- amorphous indium gallium oxide with an atomic In:Ga ratio of 3:1, O atom (neighbours Ga at 1.79 Å (which has 4 O), In at 2.09 Å (6 O), In at 2.17 Å (5 O); 2.4 Å from the defect) at interstitial H (charge -1; as H on metal; nearest metals In at 1.7 Å, In at 2.1 Å, In at 2.9 Å, Ga at 3.0 Å and In at 3.6 Å): HSE06 ΔSCF on r2SCAN geometries (remark: not checked against measurements; a learned potential made the glass; usually not the lowest form at this charge; includes a lasting rearrangement of the glass; without the cell's charged background, about 0.2 eV higher per unit of positive charge) ΔBE(O 1s) relative to the O mean in the defect-free film 0.17 eV
- amorphous indium gallium oxide with an atomic In:Ga ratio of 1:5, O atom (neighbours Ga at 1.85 Å (which has 4 O), Ga at 1.90 Å (4 O), Ga at 1.92 Å (5 O); 3.09 Å from the defect) at an O vacancy holding one H (charge -1; as H on metal; the missing O was bonded to 3 Ga; nearest metals Ga at 1.8 Å, Ga at 1.8 Å, Ga at 2.6 Å, Ga at 3.4 Å and Ga at 3.5 Å): LAK ΔSCF on r2SCAN geometries (remark: not checked against measurements; a learned potential made the glass; metals trap two of the electrons, and in HSE06 such forms are almost never as stable as charge +1; includes a lasting rearrangement of the glass; without the cell's charged background, about 0.2 eV higher per unit of positive charge) ΔBE(O 1s) relative to the O mean in the defect-free film -0.13 eV
- amorphous In-Ga-Zn oxide (In:Ga:Zn = 5:1:3), O atom (of a hydroxyl; neighbours In at 2.12 Å (which has 5 O), In at 2.25 Å (6 O), In at 2.44 Å (6 O); H at 1.042 Å; 1.04 Å from the defect) at interstitial H (charge +1; as a hydroxyl; nearest metals In at 2.6 Å, In at 2.6 Å, In at 2.7 Å, In at 2.7 Å and In at 2.8 Å): r2SCAN ΔSCF (remark: a learned potential made the glass; without the cell's charged background, about 0.2 eV higher per unit of positive charge) ΔBE(O 1s) relative to the O mean in the defect-free film 0.98 eV
- F-terminated amorphous HfO2 (6.7 F nm⁻²), O atom (bonded to C, and to 2 Hf of the surface) of intact adsorbed HCOOH, 0.84 nm⁻² coverage: r2SCAN ΔSCF on r2SCAN+rVV10 geometries (remark: not checked against measurements; one small patch, and a learned potential made the glass; the surface is metastable, as it has a lower form; at best metastable, as a reacted form is lower; a bond of the surface opens) O 1s binding energy shift relative to O bonded to C in gas-phase HCOOH 0.20 eV, O 1s BE shift, initial-state part (reference: O bonded to C in gas-phase HCOOH) 2.07 eV, final-state term of ΔBE(O 1s) vs. gas-phase HCOOH (reference O bonded to C) -1.87 eV
- amorphous Al2O3 on amorphous InGaZnO4, O atom (bonded to 2 Al at 1.76 to 1.84 Å and 1 Zn at 2.03 Å; 0.3 Å into the amorphous Al2O3 from the interface) in a stack: PBEsol ΔSCF on HSE06 geometries (remark: atoms' shifts narrowly missed their lab check; one small model of the interface) E_B − ⟨E_B⟩ for O 1s (average taken inside the amorphous Al2O3) -0.34 eV, initial-state (IS) term of the O 1s core-level shift (CLS) with the mean line inside the amorphous Al2O3 taken as zero 0.25 eV, screening contribution to the O 1s binding energy shift relative to the average in the amorphous Al2O3 interior -0.59 eV
- a-HfO2/ML-MoS2, O atom (bonded to 3 Hf at 1.97 to 2.20 Å; 2.1 Å from the defect's centre; 3.3 Å into the amorphous HfO2 from the interface) at an O vacancy (charge 0; 4.2 Å into the amorphous HfO2 from the interface) in a stack: PBEsol ΔSCF on HSE06+D3(BJ) geometries (remark: atoms' shifts narrowly missed their lab check; one small model of the interface) core-level shift (CLS) of O 1s from its mean binding energy inside the pristine (defect-free) amorphous HfO2 0.18 eV, ΔE_init(O 1s) relative to the mean binding energy inside defect-free a-HfO2 0.31 eV, final-state contribution to the O 1s core-level shift relative to the mean line inside defect-free amorphous HfO2 -0.13 eV
- corundum (Al2O3), Cu–Ga defect pair (Cu_i–Ga_Al), charge +1, atom: O with 3 Al at 1.85 to 1.98 Å and 1 Ga at 1.87 Å, 1.9 Å from the defect: r2SCAN ΔSCF (remark: such values missed their lab check) O 1s binding energy shift with respect to the pristine bulk 0.48 eV, initial-state term of ΔE_B(O 1s) (defective minus perfect crystal) 0.67 eV, core-hole screening component of the oxygen 1s XPS chemical shift vs. the defect-free crystal -0.19 eV
- Si(001)/SiO2/HfO2 structure with lanthanum incorporated in the gate dielectric, O atom (bonded to 2 Si at 1.64 to 1.65 Å with an angle of 144°; 2.0 Å from the defect's centre; 0.1 Å into the Si from the Si/SiO2 interface at the channel's upper face) at a Si dangling bond (backed by two Si and one O) with added F (charge 0; 0.1 Å into the amorphous SiO2 from the Si/SiO2 interface at the channel's upper face) in a stack: PBEsol ΔSCF on HSE06 geometries (remark: atoms' shifts narrowly missed their lab check; one small model of the interface) E_B(O 1s, with defect) − E_B(O 1s, same atom without defect) 0.15 eV, initial-state part of the defect-induced O 1s BE shift (same atom, with vs. without the defect) 0.14 eV, ΔE_B^final(O 1s), screening term only, vs. the same atom without the defect 0.01 eV